DFT results

HSE06+D3 run on CH4N2Te in P2_12_12, pressure: 0.5 GPa (remark: doubtful) finished: electron band mass = 1.42 mₑ
GGA-PBEsol run on F2 Fe1 O8 Sb2 V1 in P-1 finished: V/N = 12.8 A^3/atom
GGA-PBEsol run on Hg1 K2 Si1 Te4 in P4/nbm, P-42m configuration, 100% heteroatomic pairs finished: formation enthalpy = -0.50 eV per atom
DFT-LDA run on CaOsCoC2 in I-4m2 finished: formation enthalpy = 0.05 eV per atom
BEEF-vdW run on S in C222_1 finished: computed VBM–CBM gap = 1.87 eV; vs experiment: S (orthorhombic, Fddd): band gap 2.6 eV
r2SCAN meta-GGA run on SrPbSn2O6 in P4/nbm finished: directionally averaged hole effective mass (harmonic mean) = 1.360 mₑ, energy relative to the ordered I-42m structure = 0.993 meV per atom
PET-OMat-S (machine-learned potential) run on Br2 Cl4 Cs1 Rb1 Rh1 in I-4m2 finished: V/N = 32.2 A^3/atom
LAK run on C1 Ge1 Pb1 in I-4m2 finished: average DOS within approximately ±0.2 eV of the Fermi level = 0.541 states/eV per atom
r2SCAN+rVV10 run on C4 Cr2 Mo1 Ta1 in P2/m finished: magnetization M = 0.49 μB per atom
r2SCAN meta-GGA run on La2CoFeSi4 in Amm2 finished: average DOS within approximately ±0.2 eV of the Fermi level = 0.408 states/eV per atom
GGA-PBEsol run on Mn1 O1 in R-3m, -3.6% isotropic strain within the (0001) plane finished: magnetization M = 0.00 μB per atom
MACE-MPA-0 (machine-learned potential) run on Al2Ge2O7 in P43212 finished: formation enthalpy = -2.27 eV per atom
PBEsol+DMFT run on F2 I2 Ru1 in Cmmm (remark: not the ground state) finished: computed VBM–CBM gap = 0.00 eV
GGA-PBEsol run on MnNi2In3 in P4/mmm, at 6 GPa finished: volume change = -4.421 %
GGA-PBEsol run on N2 Ni1 Sn1 in I-42d finished: average DOS within approximately ±0.2 eV of the Fermi level = 0.610 states/eV per atom
PET-OMat-S (machine-learned potential) run on Al5 Co2 Ni2 W1 in R3m finished: formation enthalpy = -0.37 eV per atom